crystal & symmetry & theory & result \\
\hline
Al1 B8 Ta1 Zr2 & P6/mmm & DFT-r2SCAN & DOS at EF 0.19 per eV per atom \\
Al12 Ca1 O19 & P63/mmc & r²SCAN + spin-orbit coupling & energy separation of the spin-split valence bands 0.00 meV; linear-in-k valence-band spin-splitting parameter 0.00 eV Å; conduction-electron spin splitting 0.00 meV; conduction-band spin-splitting coefficient α 0.00 eV Å \\
B10 Gd3 Ni19 & C2/m & DFT-r2SCAN & maximum ρλ over the transport axes 27.3 ×10⁻¹⁶ Ω m²; transport spin polarisation 1 % \\
rhombohedral Bi & - & r²SCAN+rVV10 & reflectance at a wavelength of 450 nm 81 %; reflectance at a wavelength of 550 nm 80 %; reflectance at a wavelength of 633 nm 76 %; reflectance at a wavelength of 650 nm 75 % \\